DFT results

According to hybrid DFT (HSE06), a neutral In vacancy in InAuCuBi (P3m1) (36-atom cell, from the pure elements) (remark: doubtful: it includes the strain energy of another functional's geometry) has an E_f of 1.36 eV. At the rVV10 level, hexagonal Sb2Te (#164) (remark: doubtful) shows a near-Fermi-level density of states (DOS, window half-width ≈ 0.4 eV) of 0.169 states/eV per atom. According to DFT-PBEsol, RuCu6Ni2 (Immm) has a net magnetization of 0.16 μB per atom. According to PBEsol+DMFT, a Zn_In center in Cr2InSe4 (#141) (1 in 4) has a maximum dynamically screened moment of a d shell in the paramagnetic state of 3.433 μ_B and a largest equal-time local magnetic moment of any d shell of 3.627 μ_B. At the vdW-DF-C09 level, baddeleyite-type TaNO (remark: doubtful: it includes the strain energy of another functional's geometry) shows an enthalpy of formation of -2.33 eV atom⁻¹. According to DFT-PBEsol, the (11-20) surface plane of Ti3AgTe6 (#148) (6.6 Å film) has an avg. NN distance r_NN of 2.675 Å, a z_max − z_min of the slab's atomic positions of 5.813 Å and a min. internuclear distance of 2.619 Å. According to hybrid DFT (HSE06), a Mn_Co center in Nb2Fe3Co (#166) (1 in 4) has a ΔE_sub of 1.11 eV. At the MACE-MPA-0 (machine-learned potential) level, the (110) surface plane of CsKPdH2 (#107) (9.0 Å film) shows a surface energy γ of 0.22 J m⁻².